[DFT-PBEsol] VW, (100) film, about 8 Å thick, with Ti for the outermost V: mean NN distance = 2.582 Å, thickness d from the bottommost to the topmost atom = 6.256 Å, minimum distance d_min from a substitution site to any atom in the rest of the slab = 2.640 Å
[DFT-r2SCAN] Zr2O(001) surface in P42/mnm, 8.1 Å film: mean NN distance = 2.157 Å, film thickness measured between the outermost atomic centers = 6.513 Å, shortest interatomic distance = 2.073 Å
[DFT-PBEsol] BaZnTiSe4, (100) film, about 12 Å thick (on the ordered crystal's own axes), with S for the outermost Se: mean NN distance = 2.487 Å, thickness d from the bottommost to the topmost atom = 10.45 Å, minimum distance d_min from a substitution site to any atom in the rest of the slab = 2.253 Å
[DFT-r2SCAN] Zr3Pt2AuAl3 in P-62m, (10-10) surface, 11.8 Å film: mean NN distance = 2.646 Å, film thickness measured between the outermost atomic centers = 10.45 Å, shortest interatomic distance = 2.515 Å
[DFT-r2SCAN] V2RhPt3 in Pmm2, (110) surface, 6.6 Å film: mean NN distance = 2.569 Å, film thickness measured between the outermost atomic centers = 4.400 Å, shortest interatomic distance = 2.478 Å
[DFT-r2SCAN] La5RuSe4(110) surface in I4/m, 13.4 Å film: mean NN distance = 2.845 Å, film thickness measured between the outermost atomic centers = 12.17 Å, shortest interatomic distance = 2.382 Å
[DFT-HSE06] Na4GaI5(010) surface in C2/m, 9.1 Å film: mean NN distance = 3.096 Å, film thickness measured between the outermost atomic centers = 7.168 Å, shortest interatomic distance = 3.065 Å
[DFT-r2SCAN] TaCo5(100) surface in Cmmm, 3.6 Å film: mean NN distance = 2.414 Å, film thickness measured between the outermost atomic centers = 2.060 Å, shortest interatomic distance = 2.340 Å
[DFT-r2SCAN] rhombohedral BaBiO3(10-10) surface, 3.6 Å film: mean NN distance = 2.111 Å, film thickness measured between the outermost atomic centers = 3.819 Å, shortest interatomic distance = 1.988 Å
[DFT-r2SCAN] BaSrGe3(100) surface in Cmcm, 9.7 Å film: mean NN distance = 2.832 Å, film thickness measured between the outermost atomic centers = 8.482 Å, shortest interatomic distance = 2.430 Å
[DFT-PBEsol] RbAgS3, (001) film, about 10 Å thick (on the ordered crystal's own axes), with O for the outermost S: mean NN distance = 2.178 Å, thickness d from the bottommost to the topmost atom = 8.484 Å, minimum distance d_min from a substitution site to any atom in the rest of the slab = 1.622 Å
[DFT-r2SCAN] TaRhCoZn(100) surface in I-4m2, 4.0 Å film: mean NN distance = 2.476 Å, film thickness measured between the outermost atomic centers = 2.418 Å, shortest interatomic distance = 2.419 Å
[DFT-r2SCAN] ordered HfAs0.5P0.5(11-20) surface in R3m, 7.3 Å film: mean NN distance = 2.522 Å, film thickness measured between the outermost atomic centers = 5.918 Å, shortest interatomic distance = 2.419 Å
[DFT-r2SCAN] BaRh2Zn(11-20) surface in R3m, 6.6 Å film: mean NN distance = 2.608 Å, film thickness measured between the outermost atomic centers = 5.012 Å, shortest interatomic distance = 2.412 Å
[DFT-r2SCAN] Mg5Rh4In(110) surface in P4/mmm, 6.6 Å film: mean NN distance = 2.676 Å, film thickness measured between the outermost atomic centers = 4.917 Å, shortest interatomic distance = 2.587 Å
[DFT-r2SCAN] Hf2Ti2BiSb(100) surface in I4mm, 5.9 Å film: mean NN distance = 2.838 Å, film thickness measured between the outermost atomic centers = 4.520 Å, shortest interatomic distance = 2.634 Å
[rev-vdW-DF2] Se, (001) film, about 11 Å thick, with S for the outermost Se: mean NN distance = 2.344 Å, thickness d from the bottommost to the topmost atom = 9.331 Å, minimum distance d_min from a substitution site to any atom in the rest of the slab = 2.256 Å
[DFT-r2SCAN] Sc2AuGa3(11-20) surface in P3m1, 10.8 Å film: mean NN distance = 2.653 Å, film thickness measured between the outermost atomic centers = 9.020 Å, shortest interatomic distance = 2.550 Å
[DFT-PBEsol] DyNi2P2(100) surface in I4/mmm, 3.8 Å film: mean NN distance = 2.295 Å, film thickness measured between the outermost atomic centers = 2.094 Å, shortest interatomic distance = 2.179 Å
[DFT-r2SCAN] TiVWMn(110) surface in F-43m, 6.4 Å film: mean NN distance = 2.534 Å, film thickness measured between the outermost atomic centers = 4.391 Å, shortest interatomic distance = 2.452 Å
[DFT-r2SCAN] ZrIrP(10-10) surface in P-62m, 22.1 Å film: mean NN distance = 2.473 Å, film thickness measured between the outermost atomic centers = 21.12 Å, shortest interatomic distance = 2.284 Å
[DFT-r2SCAN] SrGaBi(100) surface in Pnma, 12.5 Å film: mean NN distance = 2.958 Å, film thickness measured between the outermost atomic centers = 11.92 Å, shortest interatomic distance = 2.713 Å
[DFT-r2SCAN] Y2FeNiGe4(010) surface in Amm2, 4.1 Å film: mean NN distance = 2.504 Å, film thickness measured between the outermost atomic centers = 3.216 Å, shortest interatomic distance = 2.347 Å
[r2SCAN+rVV10] CoPtSe4 in C2/m, sheet, 1 layer: mean NN distance = 2.394 Å, thickness d from the bottommost to the topmost atom = 2.771 Å, unit-cell parameter a = 3.491 Å, unit-cell edge length b = 6.069 Å
[DFT-r2SCAN] AgNbSe3(100) surface in Cmcm, 3.5 Å film: mean NN distance = 2.532 Å, film thickness measured between the outermost atomic centers = 3.209 Å, shortest interatomic distance = 2.372 Å
[DFT-PBEsol] CeSbTe in P4/nmm, (001) surface, 9.0 Å film: mean NN distance = 3.146 Å, film thickness measured between the outermost atomic centers = 6.775 Å, shortest interatomic distance = 3.053 Å
[DFT-HSE06] SrNi2ZnF8(100) surface in Cmmm, 10.2 Å film: mean NN distance = 2.011 Å, film thickness measured between the outermost atomic centers = 9.569 Å, shortest interatomic distance = 1.902 Å
[DFT-r2SCAN] Sc2IrCoGa4(010) surface in Amm2, 4.1 Å film: mean NN distance = 2.437 Å, film thickness measured between the outermost atomic centers = 2.617 Å, shortest interatomic distance = 2.309 Å
[DFT-r2SCAN] TiNi5 in Cmmm, (010) surface, 5.3 Å film: mean NN distance = 2.473 Å, film thickness measured between the outermost atomic centers = 3.460 Å, shortest interatomic distance = 2.473 Å
[DFT-r2SCAN] TiCoNi2Si2(100) surface in P21/m, 11.4 Å film: mean NN distance = 2.288 Å, film thickness measured between the outermost atomic centers = 10.10 Å, shortest interatomic distance = 2.191 Å
[DFT-r2SCAN] UGe3 in Pm-3m, (111) surface, 4.8 Å film: mean NN distance = 2.937 Å, film thickness measured between the outermost atomic centers = 2.510 Å, shortest interatomic distance = 2.930 Å
[DFT-r2SCAN] orthorhombic NiGe(001) surface, 8.6 Å film: mean NN distance = 2.335 Å, film thickness measured between the outermost atomic centers = 7.630 Å, shortest interatomic distance = 2.317 Å